Task: estimate the r²SCAN+rVV10 result for Y6PTe3Se2 [C2/m].
Answer: real part ε1 of the complex permittivity for 633 nm light -1.4 and Im(ε) at 633 nm 6.9

Q: What does r²SCAN+U give for Cs3Ba2PuO6 [C2/m]?
A: The average Cs Bader charge is 0.80 e, the average Ba Bader charge is 1.52 e, the average Pu Bader charge is 2.52 e and the average O Bader charge is -1.33 e.